Simulation summary

V_O–N pair near the monoclinic HfO2(001)/amorphous SiO2 heterointerface, located in the monoclinic-phase HfO2, 5.9 Å off interface #1 | HISS (remark: one site in one model; shallow levels aren't counted; a nearby site is lower; a lower state of another sort isn't counted; a more oxidized form may be more stable) | stable charge with the Fermi level at the VBM of monoclinic HfO2 5 e | stable charge with the Fermi level at the CBM of monoclinic HfO2 -1 e